DFT results

## hexagonal tungsten carbide in #187, Li interstitial migration
r2SCAN meta-GGA results
Bader charge on Li in the most stable configuration: 0.74 e
local magnetic moment on Li in the most stable configuration: 0.0 μ_B
defect relaxation volume in the ground state: 5.7 Å3
shortest Li–C interatomic distance in the most stable configuration: 1.76 angstrom
shortest Li–W interatomic distance in the most stable configuration: 2.26 angstrom

## monoclinic (P21/c) HfO2 with Zr on 50% of cation sites, the dopants filling adjacent cation planes in turn, normal to the polar phase's b axis, no applied stress or strain, modeled with a Hf16Zr16O64 cell
DFT-LDA results
min(a_pc, b_pc, c_pc): 5.067 angstrom
length of the middle pseudocubic axis: 5.161 angstrom
longest cell edge in the pseudocubic setting: 5.228 angstrom